Calculated properties

When orthorhombic Ba10InAl10Bi (space group Pmm2) (+2.4% biaxial strain parallel to (001), zero out-of-plane strain) is calculated with r²SCAN+SOC, the density of states within about 0.4 eV of the Fermi energy is 0.459 states/eV per atom.
We ran r2SCAN on tetragonal ordered KTa0.5Nb0.5O3 (space group P4/mmm) (remark: doubtful: it includes the strain energy of another functional's geometry) and found that its relative total energy (Pmm2 phase taken as zero) is 2.57 meV/atom.
When Cs2AlGaS4 (space group C2) (+2.4% biaxial strain in the (001) plane, other dimensions held) is calculated with GW (G0W0@PBEsol), the computed E_gap is 4.86 eV.
We ran r2SCAN on Al2PAs (space group R3m) and found that its volume per atom is 21.7 Å³ per atom.
We ran PBEsol on tetragonal GdTiGe (space group I4/mmm) (ε_biax = -1% in the (001) plane) and found that its strain perpendicular to the (001) plane is 0.649 %.
When monoclinic Sn3CdSe4 (space group C2/m) is calculated with vdW-DF-C09, the formation energy is -0.48 eV atom⁻¹.
When HgInO2 (space group P4mm) (on the lattice of AuInO2) is calculated with PBE+D3 (remark: doubtful), the average Fermi velocity is 4.740 10⁵ m/s.
We ran PBE on tetragonal ordered Ti0.5Zr0.5C (space group P4/mmm) and found that its formation energy is -0.81 eV atom⁻¹.
When tetragonal MoSiC2 (space group P-4m2) (ε_biax = +3% in the (001) plane) is calculated with PBEsol, the density of states within about 0.2 eV of the Fermi energy is 0.661 states/eV per atom, the average Fermi velocity is 3.904 10⁵ m/s, the strain energy is 16.55 meV/atom and the mean in-plane normal stress in the tension-positive convention is 7.734 GPa.
We ran PBE0@PBE on cubic Ba2ZrPbO6 (space group Fm-3m) (ε_biax = -1.5% in the (111) plane) and found that its computed E_gap is 4.79 eV.
We ran PBEsol on SnZn4S3Se2 (space group R3m) and found that its volume per atom is 22.7 Å³ per atom.
We ran MACE-MPA-0 (machine-learned potential) on tetragonal ordered PbHf0.5Zr0.5O3 (space group P4/mmm) and found that its volume per atom is 14.6 Å³ per atom.
When orthorhombic iron vanadate (space group Cmmm) is calculated with MACE-MPA-0 (machine-learned potential), the VRH shear modulus G is 77.66 GPa and the Hill-averaged Young's modulus is 201.4 GPa.
We ran PBEsol on Mn2FePtZn4 (space group Pmmm) (+1% uniaxial strain along [100]) and found that its lattice constant a is 2.731 Å, its b-axis length is 5.328 Å, its c is 7.209 Å, its density ρ is 9.853 g/cm³, its average nearest-neighbor distance is 2.605 Å and its d_min(Pt–first shell) is 2.659 Å.
We ran PBE+U on tetragonal lithium hexafluoromanganate(IV) (space group P-421m) and found that its magnetization M is 0.33 Bohr magnetons per atom.
We ran PBE on monoclinic Li4Nb3Mn3Te2O16 (space group Cm) (uniaxial strain ε = -2.4% along [010]) (remark: not the ground state) and found that its maximum site-projected spin moment is 3.999 Bohr magnetons, its strain energy is 4.278 meV/atom and its uniaxial normal stress (compression negative) is -2.979 GPa.